r²SCAN predicts that interstitial carbon (C) at the coincident interface between N-terminated wurtzite AlN(0001̄) and NiAl(110) (area per solute 0.93 nm², supercell with 8:11 surface cells, rotation angle 12.4°, in-plane strains in AlN of 3.7% and -2.7%) (remark: not checked against measurements; an idealized interface, with no sites tried inside the AlN) has a lowest segregation energy relative to an interstitial site in bulk NiAl (negative = favored) of -1.94 eV.

PBEsol predicts that interstitial O at the asymmetric 52.2° grain boundary (3 -4 0)/(2 -11 10) (Σ75) in CsCl-type NiAl (site ranked 3 of 141 from the most stable by a learned potential, 0.81 solute atoms per nm²) (remark: not checked against measurements; counted from an added atom in the bulk, though it's lower there on a host's site; may depend on the cell's size) has a segregation energy from an interstitial site in bulk NiAl (negative if bound) of -1.89 eV.